{"compound": "low-density non-crystalline InGaZnO4 (mass density 5.24 g/cm³)", "system": "In atom (bonded to 6 O; 3.33 Å from the defect) at an O vacancy holding one H (charge -1; as H on metal; the missing O was bonded to 2 Ga and 1 Zn; nearest metals Zn at 1.5 Å, Ga at 1.7 Å, Ga at 2.1 Å, In at 3.3 Å and In at 3.8 Å)", "method": "r2SCAN meta-GGA", "remark": "not checked against measurements; a learned potential made the glass; metals trap two of the electrons, and in HSE06 such forms are almost never as stable as charge +1; without the cell's charged background, about 0.2 eV higher per unit of positive charge; with the core hole its sign may differ", "initial-state In 1s binding-energy shift (relative to its element's mean in the defect-free film) [eV]": -0.48, "initial-state In 1s binding-energy shift (relative to the same atom without the defect) [eV]": -0.08}
{"compound": "bare (-111) surface of monoclinic ZrO2", "system": "C atom (bonded to 3 H and C) of intact adsorbed EtOH, adsorbed at an areal density of 0.75/nm²", "method": "HSE06 ΔSCF on r2SCAN+rVV10 geometries", "remark": "not checked against measurements", "core-level C 1s binding-energy shift (relative to C bonded to 3 H and C in gaseous EtOH) [eV]": -0.33}
{"compound": "0.25 ML O(hcp)/Ru(0001)-(2×2)", "system": "C atom (bonded to 3 H and C; one of 2 alike) of intact adsorbed tricarbonyl(2,3-dimethylbutadiene)ruthenium, adsorbed at an areal density of 0.99/nm²", "method": "PBEsol ΔSCF on r2SCAN+rVV10 geometries", "remark": "not checked against measurements; at best metastable, as a reacted form is lower; the hole is probably overscreened in this small cell", "core-level C 1s binding-energy shift (relative to C bonded to 3 H and C in gaseous Ru(dmbd)(CO)3, after adding the adsorbate-free surface's work function) [eV]": -0.67}
{"compound": "surface of dried amorphous SiO2, with exposed Si atoms under strain and 1.4 free OH per square nanometre", "system": "B atom (bonded to 3 F, and to O of the surface) of intact adsorbed BF3, adsorbed at an areal density of 0.69/nm²", "method": "PBEsol ΔSCF on r2SCAN+rVV10 geometries", "remark": "its lab check passed, but had no case like this; one small patch, and a learned potential made the glass; the surface is metastable, as it has a lower form; at best metastable, as a reacted form is lower", "core-level B 1s binding energy (from the vacuum level of the adsorbate-free surface, calibrated to one measured line) [eV]": 199.52}
{"compound": "pristine m-HfO2(-111)", "system": "ordered monolayer of the carboxylic acid C13H10O2 (R-COOH → RCOO* + H*, R = biphenyl-4-yl, H* on a surface anion), molecular coverage 2.29 nm⁻², 1 per periodic cell", "method": "rev-vdW-DF2", "mean number of bonds to the surface [per molecule]": 2, "mean bond length from the molecule's O to the surface's Hf [Å]": 2.21}
{"compound": "dangling bond of N3≡Ga• type near the Al0.25Ga0.75N(0001)/Al2O3 interface", "system": "0.9 Å into the Al0.25Ga0.75N from interface 1, the Ga face, (0001), of Al0.25Ga0.75N against Al2O3, total charge 0, reaction: Ga• + H2 → Ga-H + H", "method": "r2SCAN + transition-state theory with a kT/h prefactor", "remark": "one path at one site in one model; not checked against measurements", "log10 of the zero-point-corrected forward rate per second (at 125 °C)": 6.9, "log10 of the zero-point-corrected forward rate per second (at 400 °C)": 9.6}
{"compound": "the reaction SiH2Br* → SiHBr* + H* on Si-terminated ZrSi2(021) (axes c < a < b)", "method": "rev-vdW-DF2", "remark": "this method missed its lab check", "activation barrier from the adsorbed reactant [eV]": 0.51}
{"compound": "zincite (ZnO)", "system": "gallium on the zinc site next to a zinc vacancy (Ga(Zn)–V(Zn)), charge 0, spin 1/2, about C1 symmetry, nucleus: Zn with 4 O at 1.92 to 2.01 Å, 2.01 Å from the atom with the most spin", "method": "PBEsol on HSE06 geometries", "remark": "the isotropic part lacks core polarization", "isotropic ⁶⁷Zn hyperfine coupling a [MHz]": -13.0, "axial ⁶⁷Zn hyperfine coupling b (A∥ = a + 2b) [MHz]": 2.74}
{"compound": "p(2×2)-O/Ir(111) (0.25 ML, fcc hollow)", "system": "S atom (bonded to 2 O, and to O of the surface) of intact adsorbed SO2, adsorbed at an areal density of 0.98/nm²", "method": "r2SCAN ΔSCF on r2SCAN+rVV10 geometries", "remark": "not checked against measurements; a bond of the surface opens", "core-level S 2p3/2 binding-energy shift (relative to S bonded to 2 O in gaseous SO2, after adding the adsorbate-free surface's work function) [eV]": -3.42, "initial-state part of the S 2p3/2 shift (relative to S bonded to 2 O in gaseous SO2, after adding the adsorbate-free surface's work function) [eV]": 0.18, "final-state (screening) part of the S 2p3/2 shift (relative to S bonded to 2 O in gaseous SO2, after adding the adsorbate-free surface's work function) [eV]": -3.60}
{"compound": "Si", "space_group": "#227", "system": "under [110] uniaxial tensile stress", "method": "r2SCAN meta-GGA", "true tensile stress (at 30% tensile strain) [GPa]": 21.1, "true tensile stress (at 31.2% tensile strain) [GPa]": 21.0, "true tensile stress (at 32.5% tensile strain) [GPa]": 19.2}
{"compound": "pristine (110) facet of Mo", "system": "ordered monolayer of the amine C8H19N (R-NH2 → RNH2*, R = octyl), molecular coverage 3.58 nm⁻², 1 per periodic cell", "method": "rev-vdW-DF2", "remark": "this kind of calculation missed its lab check; such tilts were far too large", "tilt of the tails from the surface normal [degrees]": 54}
{"compound": "amorphous Ta50C25N25 with one Ta atom replaced by Ru", "system": "average over sites", "method": "PBEsol on r2SCAN geometries", "remark": "not checked against measurements; a learned potential made the glass; some hops end in hardly any well; sites were chosen for an easy hop of the host's atom", "barrier to hop into a neighbouring Ta vacancy [eV]": 0.96, "activation energy of the vacancy hop relative to Ta's own (barrier difference less binding) [eV]": 0.15}
{"compound": "β-Si3N4(0001) with 6.0 Si-H and 6.0 NH per nm² and adsorbed HF", "system": "associative (non-dissociative) adsorption at 0.67 nm⁻²", "method": "r2SCAN+rVV10", "shortest hydrogen bond (F-H···N, from the adsorbate's H to the acceptor) [Å]": 1.64, "largest change in F-H bond length on adsorption [Å]": 0.067}
{"compound": "amorphous In-Ga-Zn oxide (In:Ga:Zn = 2:2:1)", "system": "O atom (bonded to 1 In and 3 Ga at 1.86 to 2.29 Å), defect-free, quenched sample 1", "method": "r2SCAN meta-GGA", "remark": "such values missed their lab check; a learned potential made the glass", "quadrupole coupling C_Q of ¹⁷O [MHz]": -1.73, "field-gradient asymmetry η": 0.18}
{"compound": "*SiH2CH2CHCH2 → *CH2CHCH2 + *SiH2 on the Si-terminated (111) facet of CoSi2", "method": "r2SCAN+rVV10//rev-vdW-DF2", "remark": "not checked against measurements", "reaction energy (each species adsorbed separately) [eV]": -0.09}
{"compound": "single Mn atom on freestanding graphene containing a C monovacancy at 6% biaxial tension", "system": "at the highest point of the minimum-energy path through the sheet", "method": "r2SCAN+rVV10", "distance from the sheet's mid-plane [Å]": 0.00, "Bader charge of Mn [e]": 1.14, "Hirshfeld moment of Mn [μB]": 2.90, "net spin moment [μB]": 3, "shortest Mn-C distance [Å]": 1.81, "deformation energy of the sheet [eV]": 0.21}
{"compound": "amorphous Al2O3 with 7.2 OH per nm²", "system": "surface O atom (bonded to 3 Al; accepting an H bond from O; 2.9 Å below the adsorbate-free surface's top heavy atom) beside intact adsorbed BCl3, coverage 0.90 per nm²", "method": "r2SCAN on r2SCAN+rVV10 geometries", "remark": "one small patch, and a learned potential made the glass; the surface is metastable, as it has a lower form; a bond of the surface opens", "Bader charge of O (ground state) [e]": -1.64, "Bader charge of O (with the core hole, counting its charge) [e]": -0.94}